Calculated properties

BeCu₂Se₄Ti (space group No. 111), temperature: 300; Boltzmann equation in PET-MAD, on a structure that the potential relaxed and DFT didn't; share of the lattice thermal conductivity that is tunnelling between modes at 300 K by the Boltzmann equation in a learned potential 1.00 %; share of the heat-carrying phonons' scattering that is by four-phonon collisions at 300 K by the Boltzmann equation in a learned potential 11.4 %; free path beyond which half of the heat is carried at 300 K by the Boltzmann equation in a learned potential 82.5 nm; lattice thermal conductivity along a at 300 K by the Boltzmann equation in a learned potential 5.28 W/(m K); lattice thermal conductivity along b at 300 K by the Boltzmann equation in a learned potential 5.28 W/(m K); lattice thermal conductivity along c at 300 K by the Boltzmann equation in a learned potential 6.87 W/(m K)
CuO₂V (space group No. 166), temperature: 300; Boltzmann equation in PET-OMat, on a structure that the potential relaxed and DFT didn't; mean lattice thermal conductivity at 300 K by the Boltzmann equation in a learned potential 17.61 W/(m K); lattice thermal conductivity in its best direction at 300 K by the Boltzmann equation in a learned potential 24.70 W/(m K); lattice thermal conductivity in its worst direction at 300 K by the Boltzmann equation in a learned potential 14.07 W/(m K); ratio of the best direction's lattice thermal conductivity to the worst's at 300 K by the Boltzmann equation in a learned potential 1.76; mean lattice thermal conductivity with one isotope of each element at 300 K by the Boltzmann equation in a learned potential 17.76 W/(m K); mean width of the phonons, as a share of their frequency, at 300 K by the Boltzmann equation in a learned potential 5.86 %